Relaxed structures from a DFT study of a Ge vacancy near the interface of SiO2 on Si0.75Ge0.25(110) strained to Si

They can include metastable forms and reference structures, such as a clean host or a free molecule. Learned potentials proposed many of the starting structures, and made any amorphous part.

A periodic cell (Ge47H12O146Si256, charge -3, net moment 1 μB), relaxed in HSE06:
461
Lattice="10.8886 11.5491 0 -10.8886 11.5491 0 -0.1192 0.8476 31.2664" pbc="T T T"
Si 1.515 4.094 0.574
Si 1.514 15.646 0.569
Si 2.869 6.039 0.704
Si -2.916 6.084 0.656
Si 1.473 7.902 0.689
Si -8.154 9.881 0.748
Si -9.387 11.87 0.666
Si 1.506 11.87 0.667
Si -2.941 13.72 0.673
Si 7.944 13.718 0.673
Si -2.906 17.632 0.651
Si 2.867 17.591 0.699
Si 1.467 19.452 0.689
Si -2.819 9.944 0.831
Si 2.738 9.881 0.757
Si 8.069 9.938 0.832
Si -7.982 13.752 0.812
Si 2.907 13.756 0.808
Si -4.175 8.039 0.867
Si 6.715 8.031 0.874
Si -4.255 11.778 0.883
Si 6.635 11.773 0.883
Si -4.191 15.692 0.874
Si 6.693 15.69 0.87
Si 0.003 0.301 2.538
Si -1.386 2.204 2.49
Si 0.025 4.124 2.481
Si -1.389 6.026 2.488
Si 0.014 11.852 2.542
Si -1.38 13.755 2.489
Si 0.025 15.677 2.471
Si -1.394 17.573 2.485
Ge 0.021 7.954 2.602
Si -1.344 9.928 2.638
Ge 0.016 19.499 2.603
Si -1.352 21.474 2.645
Si 4.038 6.046 2.735
Si -6.897 9.907 2.732
Si 4.002 9.901 2.738
Si 4.028 17.597 2.733
Ge -5.492 7.995 2.817
Ge 5.408 7.992 2.834
Si -5.538 11.799 2.809
Si 5.355 11.797 2.812
Si -6.833 13.734 2.819
Si 4.056 13.728 2.816
Ge 5.407 15.676 2.841
Ge -5.47 15.674 2.85
Si 1.297 4.163 4.511
Si -2.686 6.045 4.515
Si -2.717 13.75 4.492
Si 8.161 13.742 4.492
Si 1.285 15.709 4.503
Si -2.658 17.593 4.532
Si 2.686 6.048 4.632
Si 1.315 7.942 4.638
Ge -2.702 9.909 4.62
Ge 8.191 9.901 4.638
Si -9.65 11.816 4.57
Si -4.095 11.849 4.637
Si 1.253 11.809 4.576
Si 6.787 11.836 4.649
Si 2.666 17.597 4.619
Si -4.061 7.947 4.695
Si 6.842 7.931 4.711
Ge -8.247 9.894 4.667
Ge 2.674 9.893 4.691
Ge -8.27 13.746 4.677
Ge 2.615 13.751 4.668
Si -4.014 15.69 4.696
Si 6.861 15.679 4.689
Si 1.288 19.488 4.653
Si -0.037 0.227 6.534
Ge -1.416 2.159 6.501
Ge -0.017 4.147 6.512
Si 4.113 6.044 6.527
Si -1.385 6.089 6.48
Si -0.037 11.801 6.531
Ge -1.415 13.734 6.509
Ge -0.024 15.731 6.497
Si -1.443 17.633 6.547
Si 4.069 17.593 6.527
Si -5.463 7.971 6.584
Si -0.021 7.981 6.568
Si -6.807 9.903 6.589
Si -1.369 9.892 6.596
Si 4.137 9.863 6.613
Si -5.43 11.805 6.572
Si 5.459 11.808 6.596
Ge -6.789 13.773 6.615
Ge 4.059 13.762 6.631
Si -5.38 15.704 6.606
Si 5.461 15.696 6.574
Si -0.029 19.496 6.594
Si -1.368 21.416 6.617
Si 5.521 7.932 6.661
Ge -2.771 6.059 8.431
Si 1.35 4.111 8.491
Ge 2.735 6.056 8.489
Si -4.144 8.006 8.534
Si 1.352 8.004 8.486
Si -8.174 9.847 8.508
Si -2.748 9.898 8.503
Si 2.754 9.881 8.522
Si 8.168 9.853 8.546
Ge -9.535 11.811 8.491
Si -4.095 11.817 8.494
Ge 1.351 11.829 8.49
Si 6.811 11.781 8.511
Si -2.785 13.747 8.483
Si 8.123 13.723 8.483
Si -8.181 13.767 8.546
Si 6.774 15.64 8.503
Si -4.039 15.721 8.516
Si 1.24 15.714 8.54
Ge 2.672 17.626 8.474
Si 6.905 7.865 8.6
Si 2.643 13.828 8.556
Si 1.269 19.558 8.569
Ge -2.405 17.5 8.778
Si -0.304 15.964 10.339
Si -1.385 2.17 10.393
Si -0.012 4.081 10.408
Ge -1.333 6.071 10.396
Si 4.118 6.084 10.431
Si 0.016 8.043 10.429
Si -1.371 9.933 10.41
Ge -5.493 11.811 10.444
Ge 5.392 11.822 10.445
Si -0.061 11.882 10.434
Si -1.394 13.842 10.38
Si 4.047 17.642 10.425
Si -0.168 19.257 10.436
Si -1.295 21.336 10.42
Si -0.052 23.324 10.441
Si -5.478 7.986 10.477
Si 5.496 7.968 10.494
Si 4.072 9.834 10.473
Si -6.869 9.865 10.47
Si -6.859 13.77 10.469
Si 3.985 13.762 10.463
Ge -5.425 15.671 10.471
Ge 5.396 15.683 10.455
Ge -2.482 17.573 12.01
Si 1.182 15.732 12.234
Si 1.331 4.109 12.341
Ge 2.69 6.076 12.338
Ge 8.163 9.859 12.347
Si -9.538 11.805 12.342
Si 1.345 11.828 12.332
Si 8.127 13.734 12.305
Si -2.781 13.784 12.289
Ge 2.617 17.647 12.331
Si 1.24 19.6 12.312
Ge -2.76 6.057 12.372
Si 6.846 7.871 12.424
Si -4.149 8 12.423
Si 1.319 8.034 12.393
Si -8.202 9.885 12.413
Ge -2.736 9.913 12.375
Si 2.715 9.917 12.4
Si 6.788 11.813 12.386
Si -4.108 11.86 12.392
Si -8.209 13.736 12.385
Si 2.598 13.814 12.351
Si 6.779 15.64 12.396
Si -4.04 15.749 12.418
Ge -1.361 2.214 14.229
Si 4.021 13.741 14.247
Ge -1.367 13.795 14.206
Si -1.428 17.629 14.191
Si 0.01 4.157 14.278
Si -1.354 6.07 14.289
Ge 4.119 6.074 14.318
Si -0.027 7.99 14.333
Si 5.465 8.032 14.346
Si -5.47 11.834 14.309
Ge 0.011 11.802 14.32
Si 5.4 11.843 14.286
Si -6.826 13.734 14.287
Si -5.449 15.625 14.289
Si 5.405 15.63 14.299
Si -0.015 15.754 14.254
Ge 4.075 17.623 14.292
Si -0.041 19.509 14.299
Si -1.409 21.399 14.345
Ge 0.012 23.318 14.326
Si -5.477 8.038 14.376
Si -6.858 9.933 14.367
Si -1.401 9.875 14.357
Si 4.052 9.911 14.361
Si 1.465 4.104 16.131
Si 1.445 15.66 16.105
Ge -2.802 17.619 16.142
Si 2.736 6.041 16.247
Ge -2.817 6.062 16.174
Si -2.816 9.916 16.238
Si 8.069 9.912 16.231
Si -4.126 11.841 16.233
Si 6.745 11.831 16.22
Si -8.111 13.718 16.236
Si 2.771 13.734 16.22
Ge 8.195 13.746 16.242
Ge -2.681 13.759 16.234
Si 6.736 15.642 16.223
Si -4.146 15.655 16.229
Si 2.72 17.592 16.243
Ge 1.311 7.978 16.34
Si -8.185 9.923 16.349
Si 2.716 9.931 16.343
Si -9.534 11.851 16.311
Si 1.361 11.856 16.302
Ge 1.287 19.526 16.314
Si -4.205 8.026 16.369
Si 6.684 8.02 16.37
Si 0.19 4.2 18.041
Si -1.373 5.941 18.026
Si 0.191 15.758 18.029
Si -1.38 17.492 18.011
Si -1.221 2.331 18.146
Si -1.479 9.987 18.142
Si -1.215 13.888 18.139
Si -1.49 21.531 18.14
Si 4.042 5.982 18.184
Si -0.235 7.983 18.218
Si -5.437 11.798 18.183
Si -0.027 11.827 18.223
Si 5.447 11.799 18.178
Si -6.768 13.735 18.179
Si 4.115 13.736 18.164
Si -5.43 15.656 18.193
Si 5.45 15.658 18.187
Si 4.036 17.534 18.174
Si -0.238 19.53 18.21
Si -0.035 23.366 18.228
Si 5.278 7.949 18.344
Si -5.613 7.95 18.345
Si -6.899 9.984 18.349
Si 3.992 9.98 18.352
O -2.275 5.501 19.345
H 3.2 13.734 19.344
O -2.276 17.048 19.336
H -7.678 13.726 19.363
O -2.234 14.299 19.375
O 8.652 14.302 19.381
O 1.034 4.346 19.471
O -2.352 10.136 19.544
O 8.53 10.132 19.547
O -4.474 11.726 19.526
O 6.416 11.731 19.516
O 6.397 15.649 19.549
O 1.043 15.898 19.457
O 3.129 5.947 19.558
O -10.047 11.601 19.611
O 0.845 11.601 19.608
O -4.49 15.645 19.561
O 3.136 17.5 19.555
O -7.768 10.295 19.736
O 3.12 10.295 19.736
O -4.809 7.687 19.79
O 6.077 7.688 19.792
Si -2.919 4.125 19.903
Si -2.914 15.673 19.899
Si 1.91 5.337 20.405
Si -3.465 10.871 20.44
Si 7.417 10.872 20.437
Si 1.913 16.889 20.396
Si 0.282 7.932 20.49
Si -9.127 10.66 20.549
Si 1.763 10.663 20.549
Si 0.279 19.481 20.482
O 1.031 6.567 20.973
O 1.073 9.265 20.968
O 1.032 18.116 20.965
O 1.073 20.812 20.966
H -1.027 7.955 21.172
H -1.026 19.503 21.17
Si -4.776 8.202 21.31
Si 6.11 8.204 21.311
O -4.219 9.717 21.293
O 6.656 9.724 21.291
O -2.646 4.131 21.474
O -2.821 11.905 21.505
O 8.061 11.907 21.503
O -2.629 15.678 21.47
O 2.47 4.519 21.674
O 2.473 16.067 21.665
O -8.946 11.462 21.938
O 1.941 11.464 21.938
O -6.248 8.24 22.004
O 4.639 8.237 22.008
O -3.905 7.226 22.294
O -3.903 18.781 22.292
O -7.83 13.656 22.581
O 3.059 13.657 22.581
O -5.963 15.519 22.566
O 4.926 15.519 22.565
Si -7.559 15.24 22.728
Si 3.328 15.242 22.723
Si -2.188 4.598 22.923
Si -2.183 16.149 22.92
O -1.718 6.153 23.005
Si -3.204 12.382 22.996
Si 7.681 12.38 22.996
O -4.299 13.559 23.01
O 6.588 13.559 23.014
O -1.715 17.705 23.003
Si -8.834 12.524 23.142
Si 2.055 12.526 23.143
O -0.956 3.709 23.442
O -0.951 15.262 23.448
Si -2.79 7.275 23.483
Si -2.788 18.825 23.481
O 0.677 1.679 23.63
Si -6.43 8.35 23.605
Si 4.459 8.348 23.609
O 0.679 13.229 23.633
Si -4.824 14.966 23.586
Si 6.062 14.965 23.589
O -2.464 8.865 23.657
O -2.463 20.416 23.66
O -3.547 4.383 23.802
O -3.882 11.158 23.771
O 7.005 11.157 23.772
O -1.88 12.822 23.782
O 9.007 12.818 23.781
O -3.544 15.933 23.795
O -7.656 9.307 23.982
O 3.233 9.306 23.986
Si -0.704 2.287 24.175
O 4.104 6.882 24.219
Si -0.702 13.839 24.177
O 4.103 18.433 24.213
O 2.924 4.056 24.264
O -5.052 8.912 24.258
O 5.837 8.911 24.261
O 2.92 15.608 24.259
Si -3.65 9.713 24.404
Si 7.238 9.713 24.406
O -8.227 11.788 24.457
O 2.663 11.787 24.456
H 0.417 9.174 24.824
H 0.417 20.723 24.811
O 0.807 21.595 24.849
O 0.808 10.046 24.853
O -3.045 6.853 25.05
Si -8.488 10.275 24.974
Si 2.402 10.276 24.978
O -5.558 14.829 25.033
O 5.325 14.829 25.034
O -3.047 18.401 25.045
Si -7.003 15.353 25.55
Si 3.879 15.355 25.546
Si 3.598 18.259 25.745
O -0.783 2.543 25.781
Si 3.602 6.707 25.751
O -0.783 14.092 25.784
O 2 6.964 25.867
O 1.998 18.52 25.859
O -3.273 9.941 25.956
O 7.615 9.943 25.959
O -0.594 7.154 26.148
O -0.598 18.704 26.146
O -1.821 4.888 26.346
O 3.997 5.239 26.298
Si -2.077 6.482 26.297
O -1.823 16.437 26.345
O 3.99 16.79 26.294
Si -2.08 18.03 26.294
O -7.989 10.041 26.503
O 2.901 10.042 26.506
H -4.212 12.263 26.481
H 6.672 12.263 26.484
O -7.631 14.242 26.52
O 3.251 14.244 26.516
O -6.523 7.845 26.584
O 4.365 7.844 26.59
Si 0.807 18.597 26.949
Si -1.42 3.448 26.964
Si 0.809 7.046 26.955
Si -4.095 10.897 26.989
Si 6.792 10.897 26.993
Si -1.422 14.998 26.965
O -5.546 10.259 27.187
O 5.343 10.257 27.193
Si -6.796 9.276 27.287
Si 4.092 9.276 27.293
O -2.756 7.044 27.645
O -2.764 18.594 27.639
O -2.743 14.36 27.658
O 8.147 14.36 27.658
O -9.49 12.866 27.828
O 1.399 12.865 27.83
O 0.89 5.783 27.925
O 1.014 8.324 27.903
O 0.894 17.329 27.914
O 1.012 19.872 27.901
Si -8.219 13.845 27.959
Si 2.669 13.846 27.958
O -0.385 3.604 28.199
O -0.386 15.154 28.199
O -3.372 10.896 28.429
O 7.515 10.898 28.432
O -0.992 12.039 28.586
O 9.895 12.04 28.587
O 2.194 3.65 28.71
O -1.184 9.445 28.746
O 2.195 15.199 28.709
O -1.185 20.995 28.742
Si 0.811 4.472 28.841
O -7.009 8.893 28.846
O -7.113 13.065 28.844
O 3.778 13.068 28.84
Si 0.811 16.024 28.836
O -3.488 4.965 28.937
O 3.877 8.893 28.851
O -3.493 16.515 28.933
Si -3.458 6.561 29.014
Si -10.321 12.131 28.999
Si 0.568 12.13 29.001
Si -3.419 14.92 29.025
Si 7.474 14.919 29.026
Si -3.463 18.111 29.01
O -4.967 7.145 29.092
Si 0.378 9.195 29.089
O 1.139 10.622 29.148
Si -1.937 10.829 29.117
Si 8.951 10.829 29.119
O -4.942 14.414 29.108
O 5.951 14.413 29.11
O -4.973 18.695 29.091
Si 0.376 20.744 29.087
O 1.137 22.172 29.145
Si -6.115 7.995 29.865
Si 4.771 7.993 29.87
Si -6.074 13.636 29.944
Si 4.816 13.636 29.943
O -2.574 6.994 30.309
O -2.568 14.485 30.34
O 8.324 14.484 30.342
O -2.577 18.546 30.3
O 0.571 4.852 30.389
O -10.196 12.879 30.425
O 0.692 12.876 30.428
O 0.573 16.407 30.383
O 0.508 8.525 30.545
O 0.506 20.074 30.542
O 3.775 6.995 30.664
O -2.049 10.921 30.714
O 8.841 10.917 30.716
O 3.779 18.549 30.663
O -5.357 12.478 30.806
O 5.528 12.478 30.808
O -5.357 9 30.87
O 5.525 8.992 30.882
H 3.563 10.749 30.882
H -7.333 10.755 30.872
O -6.901 14.606 30.931
O 3.99 14.609 30.928
H -5.28 16.57 31.017
H 5.607 16.577 31.012
